| formula | symmetry | system | theory | remark | result |
|---|---|---|---|---|---|
| CuGaSi2O6 | R3 | -2% biaxial strain in the (0001) plane | HSE06 | - | theoretical band gap 2.56 eV |
| orthorhombic TaVNi$_4$ | Pmmn | - | vdW-DF-cx | doubtful: it includes the strain energy of another functional's geometry | energy of formation -0.28 eV/atom |
| monoclinic GaAl$_5$P$_4$As$_2$ | Cm | biaxially strained by -2% in the (001) plane | r2SCAN+rVV10 | - | theoretical smallest direct gap 1.962 eV |
| rhombohedral NaRuBiSbO$_6$ | R3 | biaxially strained by +2.4% in the (0001) plane | r²SCAN | - | strain normal to the (0001) plane -2.758 % |
| Ta12Cu3Ni | I4/mmm | - | r2SCAN+rVV10 | - | energy of formation 0.07 eV/atom |
| hexagonal SiP$_2$O$_7$ | P6$_3$/m | biaxially strained by -2% in the (0001) plane | HSE06@PBE | - | theoretical smallest direct gap 8.269 eV |
| tetragonal Fr$_2$CuCl$_5$ | P4/mmm | - | MS2 | doubtful: the average over energy may be far from the value at the Fermi level itself, and can even change the other way | density of states within about 0.2 eV of the Fermi level 0.341 states/eV per atom |
| orthorhombic Y$_2$TaN$_3$O | Immm | 15 GPa | N12-SX | - | theoretical band gap 1.18 eV |
| trigonal ordered Ta$_{0.5}$Nb$_{0.5}$Co$_2$ | P$\bar{3}$m1 | - | PBEsol+DMFT | - | largest lasting moment of a d shell in the paramagnet 0.389 μB; largest instantaneous moment of a d shell 1.764 μB; mass enhancement of the quasiparticles 1.470 |
| trigonal ordered Zr$_{1.5}$Ti$_{0.5}$CPb | P3m1 | - | SOGGA11 | - | volume 18.2 Å³/atom |
| NbVSe5 | P4/nmm | - | GGA-PBEsol | - | volume 26.6 Å³/atom |
| rhombohedral Mg$_2$ZrPbO$_6$ | R3 | - | MACE-MPA-0 (machine-learned potential) | - | shear modulus (Hill average) 72.14 GPa; Young's modulus (Hill average) 184.6 GPa; elastic constant C11 247.4 GPa; elastic constant C12 104.7 GPa; elastic constant C13 84.03 GPa; elastic constant C33 221.8 GPa |